{"formula": "cubic V3Al", "sg": "#223", "case": "Mo replacing Al (Mo_{Al}), 1 of 8 replaced", "xc": "SevenNet-l3i5 (machine-learned potential)", "substitution energy [eV]": 0.00}
{"formula": "orthorhombic TiCo6Al5", "sg": "#65", "xc": "HSE12", "calculated band gap E_g [eV]": 0.00}
{"formula": "GaAl4As2Sb3", "sg": "I-4m2", "xc": "r2SCAN meta-GGA", "hole effective mass (harmonic mean over directions) [mₑ]": 0.202}
{"formula": "IrRhZnSi", "sg": "F-43m", "xc": "PET-MAD-S 1.6 (machine-learned potential)", "remark": "without LO-TO splitting", "highest optical phonon frequency at Γ [1/cm]": 262}